Computed values

PBE predicts that the lanthanum chromium oxide La2CrO6 (I-42m) (remark: doubtful) has an average electron effective mass of 1.57 m0.